Simulation summary

Crystal	Space group	Case	Theory	Remark	Result
Ge1 La5 Rh2	Fmmm	Ge(Rh)^{0} defect, 32-atom supercell	r²SCAN	-	density of states within about 0.4 eV of the Fermi level 0.813 states/eV per atom
C1 Ga1 Ta3	Cmcm	-	GGA-PBEsol	-	density of states within about 0.4 eV of the Fermi level 0.380 states/eV per atom
As1 In3 N2	P3m1	S(N) defect (site 1 of 2), substitution level 1/8	OFR2	-	density of states within about 0.4 eV of the Fermi level 0.153 states/eV per atom
Ir6 Rh1 V1	P4/mmm	neutral vanadium on the Ir site (next to 8 Ir, 2 Rh and 2 V), 32-atom supercell	HISS	-	density of states within about 0.4 eV of the Fermi level 0.574 states/eV per atom
D022 NbPd3	I4/mmm	Mg(Pd) defect (site 2 of 2), substitution level 1/27	HISS	-	density of states within about 0.4 eV of the Fermi level 0.376 states/eV per atom
Au1 Mg7	Fm-3m	-	r2SCAN+D3(BJ)-ATM	doubtful	density of states within about 0.4 eV of the Fermi level 0.449 states/eV per atom
La2 N3 Ru1	Immm	-	r²SCAN	-	density of states within about 0.4 eV of the Fermi level 0.651 states/eV per atom
YPd4Ga8	I4/mmm	-	HSE06	-	density of states within about 0.4 eV of the Fermi level 0.258 states/eV per atom; shear modulus (Hill average) 50.03 GPa; Young's modulus (Hill average) 130.9 GPa; elastic constant C11 191.8 GPa; elastic constant C12 89.73 GPa; elastic constant C13 69.41 GPa
Ga2 Sr1 Y1 Zn2	P-3m1	Ga(Y)^{0} defect, 24-atom supercell	OFR2	-	density of states within about 0.4 eV of the Fermi level 0.438 states/eV per atom
Hf1 S3 Te3 Zr2	P1	-	r2SCAN+D3(BJ)	-	density of states within about 0.4 eV of the Fermi level 0.174 states/eV per atom
Mo2 Ta3	R-3m	V(Mo)^{0} defect, 35-atom supercell	GGA-PBEsol	-	density of states within about 0.4 eV of the Fermi level 0.753 states/eV per atom
Co2 Ga3	P-3m1	-	vdW-DF2	-	density of states within about 0.4 eV of the Fermi level 0.780 states/eV per atom
Mo1 N2 Nb1	P-6m2	V(N)^{0} defect, 36-atom supercell	optB88-vdW	-	density of states within about 0.4 eV of the Fermi level 0.385 states/eV per atom
Co8 Mg1 Y3	R3m	-	LDA	-	density of states within about 0.4 eV of the Fermi level 1.374 states/eV per atom; spin polarisation near the Fermi level -40.07 %; largest spin moment on one atom 0.830 μB
Ti4IrRh	P4/mmm	neutral Rh-on-Ir antisite, 24-atom cell	r²SCAN	-	density of states within about 0.4 eV of the Fermi level 0.535 states/eV per atom
HfPdSi	P21/m	neutral Pd vacancy (next to 5 Hf, 3 Pd and 4 Si), 36-atom cell	HSE06	-	density of states within about 0.4 eV of the Fermi level 0.213 states/eV per atom
Al8 Pd1 Ti2	P4/mmm	-	optB88-vdW	-	density of states within about 0.4 eV of the Fermi level 0.480 states/eV per atom
In1 Ni6 Sb1	P-6m2	In(Ni)^{0} defect (site 1 of 2), 24-atom supercell	LDA	-	density of states within about 0.4 eV of the Fermi level 0.722 states/eV per atom
Co1 Fe2 N1 Sn1	P4/mmm	V(Co)^{0} defect, 30-atom supercell	GGA-PBEsol	-	density of states within about 0.4 eV of the Fermi level 0.955 states/eV per atom; spin polarisation near the Fermi level -15.43 %; net spin moment of the cell 18.26 μB; largest spin moment on one atom 1.504 μB
Al1 Au1 Hf1 Ni1	P-3m1	-	optB88-vdW	-	density of states within about 0.4 eV of the Fermi level 0.454 states/eV per atom
nickel cobalt sulphide (NiCo2S4)	I41/amd	Ga(Ni) defect, substitution level 1/4	GGA-PBEsol	-	density of states within about 0.4 eV of the Fermi level 0.501 states/eV per atom
In1 N1 Ti2	P63/mmc	Hf(Ti) defect, substitution level 1/16	r2SCAN+SOC	-	density of states within about 0.4 eV of the Fermi level 0.502 states/eV per atom
Sn1 Ti2	P63/mmc	Pd(Sn) defect, substitution level 1/12	HISS	-	density of states within about 0.4 eV of the Fermi level 0.450 states/eV per atom
Au1 La2 P4 Pd3	P-4m2	-	GGA-PBEsol	-	density of states within about 0.4 eV of the Fermi level 0.336 states/eV per atom
Ag1 Pt8	I4/mmm	B(i)^{0} defect, 27-atom supercell	GGA-PBEsol	-	density of states within about 0.4 eV of the Fermi level 1.020 states/eV per atom
Ir2AuZn4	Cmmm	Cd substituting for Zn (11-fold site), 1 in 16	r²SCAN	-	density of states within about 0.4 eV of the Fermi level 0.287 states/eV per atom
Cu3 Nb1 Ni1 Ti3	Pmm2	-	r²SCAN	-	density of states within about 0.4 eV of the Fermi level 0.573 states/eV per atom; energy of mixing from Ti4NiCu3 and Nb4NiCu3 in the Pmm2 structure -16.10 meV/atom
Ca3 Co1 O6 Rh1	R-3c	-	r²SCAN	doubtful: the run may have ended in a false, metastable or unconverged electronic or spin state	density of states within about 0.4 eV of the Fermi level 0.402 states/eV per atom; spin polarisation near the Fermi level -79.99 %
Cu1 Ga1 Pd6	P4/mmm	Cu(Pd)^{0} defect (site 1 of 2), 32-atom supercell	r2SCAN+SOC	-	density of states within about 0.4 eV of the Fermi level 0.815 states/eV per atom
B6 Hf1 Ta4	P2/m	-	GGA-PBEsol	-	density of states within about 0.4 eV of the Fermi level 0.181 states/eV per atom
As2 La1 Mg2	P-3m1	Sr(La) defect, substitution level 1/9	WC	-	density of states within about 0.4 eV of the Fermi level 0.337 states/eV per atom
rock-salt ScN	Fm-3m	neutral C interstitial, 32-atom cell	GGA-PBEsol	-	density of states within about 0.4 eV of the Fermi level 0.136 states/eV per atom